N₄Na₂PSb (I4̄) by DFT (PBEsol) -> orientationally averaged effective hole mass (harmonic average) 1.633 m0, arithmetic mean of the Voigt and Reuss shear moduli 49.79 GPa, Young's modulus E in the Hill approximation 126.5 GPa, maximum phonon frequency at Γ (simulation cell) 903.3 1/cm, ΔE_mix vs. I4̄2d NaPN₂ and I4̄2d NaSbN₂ 11.21 meV per atom, Poisson's ratio from the Hill-averaged bulk and shear moduli 0.271
BrClCs₂I₄Ti (Cm) by DFT-LDA -> density ρ 4.912 g cm⁻³, average nearest-neighbor distance 2.835 Å, a-axis lattice constant 10.80 Å, length of lattice vector b 10.79 Å, lattice constant c 7.611 Å, β (conventional cell) 134.4 degrees
wurtzite GaP, neutral P vacancy (V_P), under -1.5% of biaxial strain in the (0001) plane, 36-atom cell, P-rich by r2SCAN+D3(BJ) (remark: doubtful: it includes the strain energy of another functional's geometry) -> formation enthalpy 4.0 eV
Li2IrReO6 (R-3) by DFT (PBE) -> formation enthalpy -1.5 eV atom⁻¹